First-principles data

We ran DD-RSH-CAM with spin-orbit coupling on Li2Sr2AgAsTe2 (P63/mmc) and found that its calculated difference between the lowest direct and fundamental band gaps (E_dir − Eg) in DD-RSH-CAM is 0.00 eV. We ran DD-RSH-CAM on B6O3N4 (P63/m) and found that its calculated difference between the lowest direct and fundamental band gaps (E_dir − Eg) in DD-RSH-CAM is 0.00 eV. We ran DD-RSH-CAM on TiNF (Pmmn) and found that its calculated difference between the lowest direct and fundamental band gaps (E_dir − Eg) in DD-RSH-CAM is 0.00 eV. When Ag3InF6 (P21/c) is calculated with DD-RSH-CAM with spin-orbit coupling, the calculated difference between the lowest direct and fundamental band gaps (E_dir − Eg) in DD-RSH-CAM is 0.00 eV. We ran DD-RSH-CAM with spin-orbit coupling on HgZn6O7 (P63) and found that its calculated difference between the lowest direct and fundamental band gaps (E_dir − Eg) in DD-RSH-CAM is 0.00 eV. When MgCdTe2 (I-42d) is calculated with DD-RSH-CAM with spin-orbit coupling, the calculated difference between the lowest direct and fundamental band gaps (E_dir − Eg) in DD-RSH-CAM is 0.00 eV. When BaAg2SiS4 (I-42m) is calculated with DD-RSH-CAM with spin-orbit coupling, the calculated difference between the lowest direct and fundamental band gaps (E_dir − Eg) in DD-RSH-CAM is 0.46 eV. When delta′-SrSiO3 is calculated with DD-RSH-CAM with spin-orbit coupling, the calculated difference between the lowest direct and fundamental band gaps (E_dir − Eg) in DD-RSH-CAM is 0.02 eV. When Cu2Al2TeS3 (C2) is calculated with DD-RSH-CAM with spin-orbit coupling, the calculated difference between the lowest direct and fundamental band gaps (E_dir − Eg) in DD-RSH-CAM is 0.04 eV. When chalcopyrite MgSiAs2 (I-42d) is calculated with DD-RSH-CAM with spin-orbit coupling, the calculated difference between the lowest direct and fundamental band gaps (E_dir − Eg) in DD-RSH-CAM is 0.00 eV. We ran DD-RSH-CAM with spin-orbit coupling on Be5Al6Ge5As16 (P-4) and found that its calculated difference between the lowest direct and fundamental band gaps (E_dir − Eg) in DD-RSH-CAM is 0.00 eV. We ran DD-RSH-CAM with spin-orbit coupling on Cs2Rb3Sr2Ta2O8F3 (P-1) and found that its calculated difference between the lowest direct and fundamental band gaps (E_dir − Eg) in DD-RSH-CAM is 0.00 eV.